DFT results

| crystal | case | method | remark | coating thickness t (highest atom of the surface before coating to highest atom of the monolayer, H ignored) [Å] |
|---|---|---|---|---|
| unfunctionalized TiN(100) | ordered monolayer of the carboxylic acid C13H26O2 (R-COOH → RCOO* + ½ H2, R = dodecyl), 4.48 molecules per nm², 2 per cell | rev-vdW-DF2 | this kind of calculation missed its lab check | 15.0 |